Computed values

Q: What does ωB97X-D3(BJ) give for gaseous SiI2 (name: diiodosilylene)?
A: The Hirshfeld charge on the Si atom is 0.18 e and the Hirshfeld charge on each I atom is -0.09 e.